DFT results

Crystal  System  Method  Remark  Result
low-density a-InGaZnO4 model with ρ = 5.53 g·cm⁻³  O atom (neighbours Ga at 1.82 Å (which has 4 O), Zn at 1.99 Å (4 O), In at 2.09 Å (5 O)), non-defective cell, melt-quench realization 3, spectrum broadened by 1 eV, photon energies calibrated using the experimental ZnO peak  LAK with a full core hole on r2SCAN geometries  not checked against measurements; a learned potential made the glass  O K-edge absorption cross section at the 1st of 2 peaks 1.12 Mb; O K-edge absorption cross section at the 2nd of 2 peaks 0.42 Mb
amorphous multicomponent oxide with In, Ga and Zn cations in a mole ratio of 3:1:1  O atom (neighbours In at 2.10 Å (which has 5 O), In at 2.12 Å (6 O), In at 2.12 Å (5 O); 2.23 Å from the defect) at an O vacancy (charge +2; the missing O was bonded to 3 In; nearest metals In at 2.2 Å, In at 2.2 Å, In at 2.7 Å, In at 3.4 Å and In at 3.6 Å), 1 eV broadening applied, energy calibrant: measured ZnO peak  r2SCAN with a full core hole  not checked against measurements; a learned potential made the glass; includes a lasting rearrangement of the glass  O K-edge absorption cross section at the 1st of 3 peaks 1.32 Mb; O K-edge absorption cross section at the 2nd of 3 peaks 0.61 Mb; photoabsorption cross-section σ at the 3rd of 3 O K-edge peaks 0.57 Mb
amorphous In-Ga-Zn oxide (In:Ga:Zn = 2:1:2)  mean spectrum of 8 random O atoms, defect-free, quenched sample 1, 1 eV broadening, energy scale calibrated to ZnO's measured peak  LAK with a full core hole on r2SCAN geometries  not checked against measurements; a learned potential made the glass  X-ray absorption cross section at the single peak of the oxygen K edge 0.93 Mb
amorphous In-Zn oxide (In:Zn = 1:3)  O atom (neighbours Zn at 1.98 Å (which has 4 O), Zn at 2.09 Å (4 O), In at 2.13 Å (5 O), In at 2.14 Å (5 O)), defect-free, quenched sample 3, rearranged to a lower form, 1 eV broadening, energy scale calibrated to ZnO's measured peak  r2SCAN with half a core hole  not checked against measurements; a learned potential made the glass  O K-edge absorption cross section at the 1st of 3 peaks 0.92 Mb; O K-edge absorption cross section at the 2nd of 3 peaks 1.18 Mb; photoabsorption cross-section σ at the 3rd of 3 O K-edge peaks 0.47 Mb
a-InGaO (In:Ga = 1:1)  O atom (neighbours Ga at 1.87 Å (which has 4 O), Ga at 1.94 Å (5 O), In at 2.23 Å (7 O), In at 2.29 Å (6 O)), non-defective cell, melt-quench realization 4, spectrum broadened by 1 eV, photon energies calibrated using the experimental ZnO peak  r2SCAN with a full core hole  not checked against measurements; a learned potential made the glass  O K-edge absorption cross section at the 1st of 2 peaks 1.38 Mb; O K-edge absorption cross section at the 2nd of 2 peaks 0.87 Mb
amorphous multicomponent oxide with In, Ga and Zn cations in a mole ratio of 1:3:6  O atom (neighbours Zn at 2.01 Å (which has 4 O), Zn at 2.08 Å (5 O), Zn at 2.11 Å (4 O), In at 2.23 Å (6 O)), non-defective cell, melt-quench realization 2, spectrum broadened by 1 eV, photon energies calibrated using the experimental ZnO peak  r2SCAN with a full core hole  not checked against measurements; a learned potential made the glass  O K-edge absorption cross section at the 1st of 2 peaks 1.10 Mb; O K-edge absorption cross section at the 2nd of 2 peaks 0.77 Mb
amorphous In-Ga-Zn oxide (In:Ga:Zn = 1:3:2)  O atom (neighbours Ga at 1.81 Å (which has 4 O), Zn at 1.99 Å (5 O), Zn at 2.03 Å (4 O)), defect-free, quenched sample 1, rearranged to a lower form, 1 eV broadening, energy scale calibrated to ZnO's measured peak  r2SCAN with half a core hole  not checked against measurements; a learned potential made the glass  O K-edge absorption cross section at the 1st of 2 peaks 1.07 Mb; O K-edge absorption cross section at the 2nd of 2 peaks 0.88 Mb
a-InGaO (In:Ga = 3:1)  O atom (neighbours Ga at 1.82 Å (which has 4 O), Ga at 1.91 Å (5 O), In at 2.15 Å (6 O)), non-defective cell, melt-quench realization 4, spectrum broadened by 1 eV, photon energies calibrated using the experimental ZnO peak  LAK with a full core hole on r2SCAN geometries  not checked against measurements; a learned potential made the glass  O K-edge absorption cross section at the 1st of 2 peaks 1.11 Mb; O K-edge absorption cross section at the 2nd of 2 peaks 0.89 Mb
amorphous In2O3  O atom (neighbours In at 2.09 Å (which has 5 O), In at 2.09 Å (6 O), In at 2.11 Å (5 O)), defect-free, quenched sample 1, 1 eV broadening, energy scale calibrated to ZnO's measured peak  LAK with a full core hole on r2SCAN geometries  not checked against measurements; a learned potential made the glass  O K-edge absorption cross section at the 1st of 2 peaks 0.83 Mb; O K-edge absorption cross section at the 2nd of 2 peaks 0.86 Mb
amorphous multicomponent oxide with In, Ga and Zn cations in a mole ratio of 5:1:6  O atom (of a hydroxyl; neighbours Zn at 2.01 Å (which has 4 O), In at 2.17 Å (5 O), Zn at 2.32 Å (5 O); H at 0.990 Å; 0.99 Å from the defect) at interstitial H (charge +1; as a hydroxyl; nearest metals Zn at 2.4 Å, Zn at 2.4 Å, In at 2.5 Å, Zn at 2.8 Å and In at 2.9 Å), 1 eV broadening applied, energy calibrant: measured ZnO peak  r2SCAN with half a core hole  not checked against measurements; a learned potential made the glass  O K-edge absorption cross section at the 1st of 2 peaks 1.22 Mb; O K-edge absorption cross section at the 2nd of 2 peaks 1.11 Mb
amorphous multicomponent oxide with In, Ga and Zn cations in a mole ratio of 4:1:1  O atom (neighbours In at 2.14 Å (which has 5 O), In at 2.18 Å (5 O), In at 2.22 Å (4 O), In at 2.23 Å (5 O); 2.48 Å from the defect) at an O vacancy (charge 0; the missing O was bonded to 3 In; nearest metals In at 1.5 Å, In at 1.9 Å, In at 2.9 Å, In at 3.5 Å and In at 3.7 Å), 1 eV broadening applied, energy calibrant: measured ZnO peak  r2SCAN with half a core hole  not checked against measurements; a learned potential made the glass; the structure isn't a minimum in HSE06  O K-edge absorption cross section at the 1st of 2 peaks 1.20 Mb; O K-edge absorption cross section at the 2nd of 2 peaks 0.95 Mb
amorphous multicomponent oxide with In, Ga and Zn cations in a mole ratio of 2:1:1  O atom (neighbours Zn at 1.89 Å (which has 4 O), Zn at 1.96 Å (4 O), In at 2.09 Å (5 O), Zn at 2.19 Å (5 O); 2.5 Å from the defect) at an O vacancy (charge +2; the missing O was bonded to 3 In and 1 Zn; nearest metals In at 2.1 Å, In at 2.4 Å, Zn at 2.5 Å, In at 2.8 Å and Zn at 3.1 Å), 1 eV broadening applied, energy calibrant: measured ZnO peak  r2SCAN with a full core hole  not checked against measurements; a learned potential made the glass; includes a lasting rearrangement of the glass  O K-edge absorption cross section at the 1st of 5 peaks 0.98 Mb; O K-edge absorption cross section at the 2nd of 5 peaks 0.89 Mb; photoabsorption cross-section σ at the 3rd of 5 O K-edge peaks 0.48 Mb; σ_abs at the 4th of 5 O K-edge maxima 0.45 Mb; σ_abs at the 5th of 5 O K-edge maxima 0.46 Mb
amorphous multicomponent oxide with In, Ga and Zn cations in a mole ratio of 4:2:3  O atom (neighbours In at 2.08 Å (which has 5 O), In at 2.11 Å (6 O), In at 2.15 Å (5 O)), non-defective cell, melt-quench realization 2, spectrum broadened by 1 eV, photon energies calibrated using the experimental ZnO peak  r2SCAN with half a core hole  not checked against measurements; a learned potential made the glass  O K-edge absorption cross section at the 1st of 3 peaks 1.19 Mb; O K-edge absorption cross section at the 2nd of 3 peaks 0.84 Mb; photoabsorption cross-section σ at the 3rd of 3 O K-edge peaks 0.53 Mb
amorphous multicomponent oxide with In, Ga and Zn cations in a mole ratio of 5:1:3  O atom (of a hydroxyl; neighbours Ga at 1.90 Å (which has 4 O), Zn at 1.99 Å (4 O); H at 0.966 Å; 0.97 Å from the defect) at interstitial H (charge +1; as a hydroxyl; nearest metals Ga at 2.4 Å, Zn at 2.5 Å, Zn at 2.6 Å, Zn at 3.1 Å and Ga at 3.2 Å), 1 eV broadening applied, energy calibrant: measured ZnO peak  r2SCAN with a full core hole  not checked against measurements; a learned potential made the glass; includes a lasting rearrangement of the glass  O K-edge absorption cross section at the 1st of 3 peaks 1.43 Mb; O K-edge absorption cross section at the 2nd of 3 peaks 0.86 Mb; photoabsorption cross-section σ at the 3rd of 3 O K-edge peaks 0.45 Mb
amorphous multicomponent oxide with In, Ga and Zn cations in a mole ratio of 3:1:2  O atom (of a hydroxyl; neighbours In at 2.32 Å (which has 6 O), In at 2.34 Å (6 O), In at 2.36 Å (6 O); H at 0.972 Å; 0.97 Å from the defect) at interstitial H (charge +1; as a hydroxyl; nearest metals In at 2.6 Å, In at 2.6 Å, In at 2.7 Å, In at 3.1 Å and In at 3.3 Å), 1 eV broadening applied, energy calibrant: measured ZnO peak  LAK with a full core hole on r2SCAN geometries  not checked against measurements; a learned potential made the glass  O K-edge absorption cross section at the 1st of 3 peaks 1.67 Mb; O K-edge absorption cross section at the 2nd of 3 peaks 0.74 Mb; photoabsorption cross-section σ at the 3rd of 3 O K-edge peaks 0.67 Mb
amorphous In-Ga-Zn oxide (In:Ga:Zn = 1:1:2)  O atom (neighbours Zn at 1.91 Å (which has 4 O), Zn at 1.92 Å (5 O), In at 2.14 Å (6 O)), defect-free, quenched sample 4, 1 eV broadening, energy scale calibrated to ZnO's measured peak  r2SCAN with a full core hole  not checked against measurements; a learned potential made the glass  O K-edge absorption cross section at the 1st of 2 peaks 1.08 Mb; O K-edge absorption cross section at the 2nd of 2 peaks 0.65 Mb
amorphous multicomponent oxide with In, Ga and Zn cations in a mole ratio of 1:2:1  O atom (neighbours Ga at 1.85 Å (which has 4 O), Zn at 1.90 Å (4 O), Zn at 1.97 Å (5 O)), non-defective cell, melt-quench realization 3, spectrum broadened by 1 eV, photon energies calibrated using the experimental ZnO peak  r2SCAN with half a core hole  not checked against measurements; a learned potential made the glass  O K-edge absorption cross section at the 1st of 2 peaks 1.27 Mb; O K-edge absorption cross section at the 2nd of 2 peaks 0.76 Mb